At the r²SCAN+rVV10 level, atomic antimony adsorbed on a freestanding buckled honeycomb monolayer of antimony (remark: depends on the cell's size; not checked against measurements) shows a binding energy of the free neutral atom to the sheet (positive if bound) of 1.41 eV.
According to DFT-HSE06, Ti adatom on a freestanding 1T-phase SnSe2 monolayer (remark: depends on the cell's size; the same atoms are lower as another defect; not checked against measurements) has a binding energy of the free neutral atom to the sheet (positive if bound) of 4.80 eV.
At the rev-vdW-DF2 level, Se_i within the layer of freestanding monolayer WSe2 (2H phase) under a biaxial tensile strain of 4% (remark: the same atoms are lower as another defect; not checked against measurements) shows a binding energy of the free neutral atom to the sheet (positive if bound) of -1.16 eV.
At the rev-vdW-DF2 level, an adatom of Pt on free-standing monolayer 2H-MoS2 (remark: not checked against measurements) shows a binding energy of the free neutral atom to the sheet (positive if bound) of 3.09 eV.
At the rev-vdW-DF2 level, an adatom of Cl on free-standing monolayer 2H-MoSe2 (remark: not checked against measurements) shows a binding energy of the free neutral atom to the sheet (positive if bound) of 1.16 eV.
At the rev-vdW-DF2 level, interstitial Ni inside the layer in free-standing monolayer GaSe (remark: not checked against measurements) shows a binding energy of the free neutral atom to the sheet (positive if bound) of 4.04 eV.
According to DFT-HSE06, an adatom of In on free-standing monolayer phosphorene (remark: depends on the cell's size; not checked against measurements) has a binding energy of the free neutral atom to the sheet (positive if bound) of 1.28 eV.
According to r²SCAN+rVV10, Br adatom on free-standing monolayer 2H-WS2 (remark: not checked against measurements) has a binding energy of the free neutral atom to the sheet (positive if bound) of 0.69 eV.